Calculated properties

r2SCAN+rVV10 gives the reaction C4H11OSi* + H2O → SiMe3(OMe) + OH* at a full inhibitor layer of methoxytrimethylsilane (bound by SiMe3(OMe) → SiC4H11O* + ½ H2; 2.5 per nm²) on bare ruthenium(0001) (slab cell with a surface area of 1.57 nm²) (remark: some of the layer's molecules broke further as it was packed) a Bader charge of the reacting C atom at the transition state of -1.16 e and a Bader charge of the reacting H atom at the transition state of 0.47 e. r2SCAN+rVV10 predicts that the reaction [C4H8S]H* + RuO4 → [C4H8S]ORuO2(OH)* at a full inhibitor layer of butanethiol (bound by BuSH → C4H9S* + ½ H2; 6.1 per nm²) on bare copper(111) (slab cell with a surface area of 1.48 nm²) (remark: an unconfirmed saddle) has a Bader charge of the reacting C atom at the transition state of -0.08 e and a Bader charge of the reacting H atom at the transition state of 0.45 e. r2SCAN+rVV10 gives the reaction [C5H8O2]H* + RuO4 → [C5H8O2]ORuO2(OH)* at a full inhibitor layer of pivalic acid (bound by tBuCOOH → C5H9O2* + ½ H2; 3.9 per nm²) on clean (100)-oriented TiN surface (slab cell with a surface area of 1.78 nm²) (remark: an unconfirmed saddle; the reference layer relaxed to a lower form) a Bader charge of the reacting C atom at the transition state of -0.08 e and a Bader charge of the reacting H atom at the transition state of 0.48 e. r2SCAN+rVV10 predicts that the reaction Mo(cht)(CO)3 → C10H7MoO3* + H* (by C-H scission; Mo(cht)(CO)3 = tricarbonyl(cycloheptatriene)molybdenum) at a full inhibitor layer of 3-hexyne (bound by hexyne → C6H9* + ½ H2; 3.4 per nm²), less one molecule per cell, on bare tungsten(110) (slab cell with a surface area of 1.48 nm²) (remark: other bonds change too) has a Bader charge of the reacting C atom at the transition state of -0.49 e and a Bader charge of the reacting H atom at the transition state of -0.17 e. r2SCAN+rVV10 gives the reaction C2H3O* + H2O → C2H4O + OH* at a full inhibitor layer of acetic acid (bound by AcOH → C2H3O* + O* + ½ H2; 3.9 per nm²) on bare molybdenum(110) (slab cell with a surface area of 1.54 nm²) a Bader charge of the reacting C atom at the transition state of -0.19 e and a Bader charge of the reacting H atom at the transition state of 0.44 e. r2SCAN+rVV10 predicts that the reaction N2(g) → N2* (addition to dangling bonds; one N atom bonds to each site) at an atom of a step's edge and a top atom bonded to it (bare Si and bare C) on otherwise H-covered 4H-SiC(000-1) with bilayer steps (2.62 nm² cell) has a Bader charge of the reacting C atom at the transition state of -2.23 e and a Bader charge of the reacting Si atom at the transition state of 2.90 e.